Calculated properties

When Co2PtPd in Pmmm (spins ferromagnetic) is calculated with DFT-PBE, the magnetic moment is 1.1 μB/atom.
We ran DFT-PBEsol on a 2D slab of VTe2 (+3% in-plane biaxial strain) and found that its magnetic moment is 0.3 μB/atom.
We ran PBE+U on monoclinic Ca2NiNbO6 in P2_1/m and found that its magnetic moment is 0.1 μB/atom.
When orthorhombic Zr2Ti2CrN5 in Immm (under uniaxial strain of +1.5% in the [100] direction) is calculated with DFT-PBEsol, the magnetic moment is 0.3 μB/atom.
When orthorhombic BaSrFe4Se6 in Amm2 (ferromagnetic) is calculated with DFT-PBE, the magnetic moment is 1.1 μB/atom.
When trigonal WMo2ReS8 in P3m1 is calculated with PBE+D3(BJ), the magnetic moment is 0.0 μB/atom.
We ran DFT-r2SCAN on rhombohedral K4MnPtF12 in R-3m and found that its magnetic moment is 0.2 μB/atom.
We ran DFT-PBE on monoclinic CoCu in C2/m and found that its magnetic moment is 0.8 μB/atom.
We ran DFT-r2SCAN on alpha-CoSO4 (ferromagnetic) and found that its magnetic moment is 0.5 μB/atom.
When orthorhombic Fe2PdNi9 in Cmmm is calculated with TPSS, the magnetic moment is 1.0 μB/atom.
When MgVHg6 in P-6m2 is calculated with DFT-PBE, the magnetic moment is 0.4 μB/atom.
When tetragonal CrTiN2 in P4/mmm (in the CrZrN2 lattice) is calculated with DFT-PBEsol, the magnetic moment is 0.7 μB/atom.
We ran DFT-PBEsol on monoclinic Cr3Te4 and found that its magnetic moment is 1.4 μB/atom. In the lab, Cr3Te4 (C2/m) shows a saturation moment per atom of 0.986 μB (monoclinic).
When cubic MgCr2Se4 in Fd-3m is calculated with PW91, the magnetic moment is 0.9 μB/atom.
We ran vdW-DF-C09 on tetragonal CrMoS6 in P4/mmm (at p = 4 GPa) and found that its magnetic moment is 0.1 μB/atom.
When CrTi2HfN4 in Pmmm (+1% biaxial strain in the (001) plane) is calculated with DFT-PBE, the magnetic moment is 0.2 μB/atom.
We ran DFT-PBEsol on Sr2VReO6 in Fm-3m and found that its magnetic moment is 0.0 μB/atom.
When hexagonal LuNiP in P6_3/mmc is calculated with DFT-PBE, the magnetic moment is 0.0 μB/atom.
We ran PBE+U on tetragonal GdRh2Ni8Si2 in P4/nmm and found that its magnetic moment is 0.5 μB/atom.
We ran DFT-PBE on orthorhombic Sc5Co2In4 in Pbam and found that its magnetic moment is 0.0 μB/atom.
When orthorhombic Cu2CoPtAl4 in Cmmm is calculated with r2SCAN+rVV10, the magnetic moment is 0.1 μB/atom.
When a sheet of V2MoReSeS7 is calculated with DFT-r2SCAN, the magnetic moment is 0.1 μB/atom.
When Fe3Co2Pd in Cmmm is calculated with revPBE, the magnetic moment is 2.1 μB/atom.
When MoReS4 in P-6m2 is calculated with DFT-PBEsol, the magnetic moment is 0.0 μB/atom.